compound	space group	case	functional	result	measured
Ca5As4P4	C2/m	sulfur at the arsenic position, 1 in 8	DFT (r2SCAN)	unit-cell parameter a 7.007 angstrom; cell length b 12.29 angstrom; c 7.564 angstrom; average distance from the impurity site to its closest neighbour 2.751 angstrom; ΔV_atom/V_atom -0.294 %	-
ScPt2	Fddd	zinc at the platinum position (next to 6 Pt and 6 Sc), 1 in 16	DFT (r2SCAN)	unit-cell parameter a 5.629 angstrom; cell length b 5.629 angstrom; c 24.70 angstrom; average distance from the impurity site to the 12 nearest atoms 2.848 angstrom; ΔV_atom/V_atom -0.008 %	-
Cu3Zn	C2/m	-	DFT (r2SCAN)	unit-cell parameter a 5.118 angstrom; cell length b 5.118 angstrom; c 7.715 angstrom	-
Ni3Sn	P6_3/mmc	-	DFT (r2SCAN)	unit-cell parameter a 5.245 angstrom; c 4.208 angstrom; calculated density 9.765 g/cm³; mean NN distance 2.538 angstrom; shortest interatomic distance 2.509 angstrom	a = 5.29 Å (Ni3Sn type, low-temperature form)
Cu2InMnSe4	I-42m	nickel at the manganese position, 1 in 4	DFT (r2SCAN)	unit-cell parameter a 5.712 angstrom; c 11.31 angstrom; average distance from the impurity site to the 4 nearest atoms 2.354 angstrom; ΔV_atom/V_atom -1.360 %	-
Rh4CuZnGa2	P4/mmm	In substituting for Ga (site 2 of 2), 1 in 8	DFT (r2SCAN)	unit-cell parameter a 4.230 angstrom; c 5.992 angstrom; average distance from the impurity site to the 8 nearest atoms 2.663 angstrom; ΔV_atom/V_atom 1.503 %	-
Ru2GeSi	Fm-3m	-	DFT (r2SCAN)	unit-cell parameter a 5.923 angstrom	-
Ti4O5	I4/m	carbon at the oxygen position (5-fold site), 20% C	DFT (r2SCAN)	unit-cell parameter a 6.698 angstrom; c 4.123 angstrom; average distance from the impurity site to the 5 nearest atoms 2.046 angstrom; ΔV_atom/V_atom 2.603 %	-
TiSiGe	P2/c	-	DFT (r2SCAN)	unit-cell parameter a 4.875 angstrom; cell length b 8.651 angstrom; c 4.871 angstrom; calculated density 5.520 g/cm³; mean NN distance 2.542 angstrom; conventional unit-cell parameter β 119.5 °	-
Pt2NiZn	P4/mmm	cobalt at the nickel position, 1 in 8	DFT (r2SCAN)	unit-cell parameter a 3.932 angstrom; c 3.537 angstrom; average distance from the impurity site to the 12 nearest atoms 2.703 angstrom; ΔV_atom/V_atom 1.131 %	-
CaSn3S4	Cmmm	-	DFT (r2SCAN)	unit-cell parameter a 8.220 angstrom; cell length b 11.61 angstrom; c 4.096 angstrom	-
Y2NiAl4Si2	C2/m	cobalt at the nickel position, 1 in 4	DFT (r2SCAN)	unit-cell parameter a 5.790 angstrom; cell length b 5.791 angstrom; c 10.04 angstrom; average distance from the impurity site to the 8 nearest atoms 2.400 angstrom; ΔV_atom/V_atom -0.068 %	-